Computed values

Within r2SCAN, Ti(SeO3)2 [P21/c] is found to have a ρ_calc of 3.95 g cm⁻³, an energy above the lowest-energy combination of other phases of -55 meV per atom and a cohesive energy per atom of 4.59 eV per atom.
Within r2SCAN, Mn1 N3 Sr3 [P6₃/m, hexagonal] is found to have a ρ_calc of 4.49 g cm⁻³, an energy above the lowest-energy combination of other phases of -26 meV per atom, a cohesive energy per atom of 4.17 eV per atom and an electronic DOS g(EF) of 0.45 per eV per atom.
Within r2SCAN+rVV10, Pt1 Sn1 Zr1 [F-43m, cubic] is found to have a ρ_calc of 10.47 g cm⁻³, an energy above the lowest-energy combination of other phases of -252 meV per atom and a cohesive energy per atom of 6.34 eV per atom.
Within r2SCAN, NbSn2 [P6222] is found to have a ρ_calc of 8.81 g cm⁻³, an energy above the lowest-energy combination of other phases of 35 meV per atom, a cohesive energy per atom of 4.36 eV per atom and an electronic DOS g(EF) of 0.67 per eV per atom. Measurements on NbSn2 (Fddd) find a density of 8.08 g/cm³.